Simulation summary

Q: What does DFT-HSE06 give for YHf3N4 in No. 194 (remark: without LO-TO splitting)?
A: The highest zone-center phonon frequency is 541 cm⁻¹.